Computed values

HSE06-D3(BJ) on r²SCAN+rVV10 geometries run on HfS2/HfS2 bilayer in AbC CbA registry with the top layer rotated in plane by 180°, vertical pressure Pz = 4 GPa, site labels in bottom-up order, uppercase anions (remark: not checked against measurements; sensitive to the layer spacing, which this method didn't relax) finished: enthalpy difference ΔH with respect to the AbC AcB stacking order = 223.00 meV per unit cell